Computed values

We ran r2SCAN+rVV10 with HSE06 band edges on Cu1 P1 Se5 Ti1 (space group P-1) and found that its p-type doping limit above the VBM is -0.30 eV and its n-type Fermi-level limit below the conduction band edge is -0.23 eV.
When the hydrogen interstitial in Au2 K2 S4 Sn1 (space group P-1) (under the most favorable growth conditions for the defect) is calculated with r2SCAN+rVV10 with HSE06 band edges (remark: further charges may be stable), the formation energy E_f of the defect with charge +1 for a Fermi level at the top of the valence band is 0.05 eV and the formation energy E_f of the defect with charge -1 for a Fermi level at the top of the valence band is 3.50 eV.
We ran r²SCAN on the (100) surface of Cr2P5O16 (space group P2/c) (ending in half a plane of O over half a plane of O and O) and found that its magnetic moment within the atomic spheres of the uppermost Cr atoms is 2.22 μ_B.
When a pair made of nitrogen replacing oxygen and tantalum replacing zirconium in monoclinic ZrO2 (space group P2_1/c) is calculated with r²SCAN, the binding energy of the complex (N_O⁴⁺ + Ta_Zr⁺ → (N_O–Ta_Zr)⁵⁺, isolated defects minus complex) is -0.74 eV, the binding energy of the complex (N_O²⁺ + Ta_Zr⁺ → (N_O–Ta_Zr)³⁺, isolated defects minus complex) is -0.22 eV, the binding energy of the complex (N_O⁻ + Ta_Zr⁺ → (N_O–Ta_Zr)⁰, isolated defects minus complex) is 0.49 eV and the binding energy of the complex (N_O⁻ + Ta_Zr⁰ → (N_O–Ta_Zr)⁻, isolated defects minus complex) is 0.17 eV.
When a nitrogen monovacancy in C17H17ClN2O3 (space group P-1) (2i site at (0.46, 0.76, 0.42), in equilibrium with the host's decomposition products) is calculated with r2SCAN+rVV10 with HSE06 band edges, the formation energy E_f of the defect with charge +1 for a Fermi level at the top of the valence band is 0.16 eV and the formation energy E_f of the defect with charge -1 for a Fermi level at the top of the valence band is 4.48 eV.
We ran r2SCAN+U on a random substitutional alloy of LuNi0.25Cr0.75O3 (space group Pnma) and found that its E_mix is 2.0 meV atom⁻¹, its regular-solution interaction parameter is 0.054 eV per shared site, its net spin magnetization is 0.50 μB/atom, its volumetric mass density is 8.67 g/cm3 and its volume in excess of the Vegard's law prediction is 0.4 %.
We ran r2SCAN+rVV10 with HSE06 band edges on selenium replacing arsenic in As1 O1 Sb1 Sr4 (space group I4mm) and found that its (0/+) donor level above the valence band is 1.73 eV and its (0/+) donor level below the conduction band is 0.01 eV.
When lanthanum replacing aluminum in YAG (Y3Al5O12) (space group Ia-3d) (Wyck. 16a, frac. coords. 0 0 0, most defect-favoring growth limit) is calculated with r2SCAN with HSE06 band edges (remark: further charges may be stable), the defect formation enthalpy with the Fermi energy at midgap is 3.08 eV.
When an oxygen monovacancy in perovskite SrBiO3 (4e (0.23, 0.69, 0.45), μ_i from equilibrium with the host's decomposition phases) is calculated with r2SCAN with HSE06 band edges (remark: further charges may be stable), the formation energy E_f of the defect with charge +2 for a Fermi level at the top of the valence band is -0.03 eV, the formation energy E_f of the defect with charge 0 for a Fermi level at the top of the valence band is 1.08 eV and the formation energy E_f of the defect with charge -2 for a Fermi level at the top of the valence band is 3.39 eV.
When the (110) surface of CuGaSnS4 (space group I-4) (ending in half a plane of GaS2 over CuSnS2, from the bulk band edges) is calculated with HSE, the electron affinity is 4.47 eV.
We ran r²SCAN on a random alloy of La0.267Y0.733Ir3B2 (space group P6/mmm) and found that its E_mix is 3.9 meV atom⁻¹, its regular-solution interaction parameter is 0.121 eV per shared site, its volumetric mass density is 14.35 g/cm3 and its volume in excess of the Vegard's law prediction is 0.1 %.
When a random substitutional alloy of Ba1.5Sr0.5ZnWO6 (space group Fm-3m) is calculated with r²SCAN, the mean nearest-neighbour Ba–O distance is 2.87 angstrom and the mean nearest-neighbour Sr–O distance is 2.83 angstrom.